Compound	System	Functional	Remark	Result
amorphous oxide of In and Ga in the atomic ratio 2:1	In atom (bonded to 5 O; to 6 O without the defect; 3.56 Å from the defect) at an O vacancy (charge +2; the missing O was bonded to 2 In and 1 Ga; nearest metals In at 2.0 Å, In at 2.1 Å, Ga at 2.4 Å, In at 2.9 Å and Ga at 3.4 Å)	LAK on r2SCAN geometries	such values missed their lab check, which had only other elements; a learned potential made the glass; includes a lasting rearrangement of the glass	¹¹⁵In NQCC (C_Q) 275 MHz
amorphous phase of In-Ga-Zn-O with 2:3:1 cation stoichiometry	In atom (bonded to 6 O; to 5 O without the defect; 3.79 Å from the defect) at interstitial H (charge -1; as H on metal; nearest metals In at 1.7 Å, In at 3.0 Å, Ga at 3.1 Å, Ga at 3.3 Å and Ga at 3.6 Å)	DFT (r2SCAN)	such values missed their lab check, which had only other elements; a learned potential made the glass; usually not the lowest form at this charge	¹¹⁵In NQCC (C_Q) -315 MHz; quadrupolar asymmetry parameter ηQ 0.40
amorphous oxide of In and Zn in the atomic ratio 5:1	In atom (bonded to 5 O at 2.04 to 2.23 Å), defect-free, quenched sample 4	r2SCAN with semicore states	such values missed their lab check, which had only other elements; a learned potential made the glass; the sign means little, as η is near 1	¹¹⁵In NQCC (C_Q) -346 MHz
amorphous In-Ga-Zn oxide (In:Ga:Zn = 3:2:1)	In atom (bonded to 6 O; 3.78 Å from the defect) at interstitial H (charge +1; as a hydroxyl; nearest metals In at 2.5 Å, Zn at 2.5 Å, Zn at 2.8 Å, In at 2.9 Å and In at 3.0 Å)	HSE06 on r2SCAN geometries	such values missed their lab check, which had only other elements; a learned potential made the glass	¹¹⁵In NQCC (C_Q) 171 MHz